(111) surface of silicon with every outermost atom terminated by a single hydrogen atom, etch step (*Si)Si(OH)3 + H2O(g) → *SiH + Si(OH)4(g) (H2O breaking the last Si-Si back bond; once the site has reacted with 2 H2O), periodic slab with a lateral area of 1.15 nm² by transition-state theory on HSE06-D3(BJ)//r2SCAN+rVV10 with a ωB97M-V cluster correction (remark: r2SCAN+rVV10 missed its lab check on barriers) -> log10 of the elementary-step rate per free surface site in s⁻¹ from the gas at p = 1 Torr and T = 25 °C -15.6, log10 of the elementary-step rate per free surface site in s⁻¹ from the gas at p = 1 Torr and T = 250 °C -8.4, log10 of the elementary-step rate per free surface site in s⁻¹ from the gas at p = 1 Torr and T = 600 °C -4.5, log base 10 of the per-second reaction rate constant of the adsorbed species at 25 °C -12.0, log base 10 of the per-second reaction rate constant of the adsorbed species at 250 °C -2.0, log base 10 of the per-second reaction rate constant of the adsorbed species at 600 °C 3.3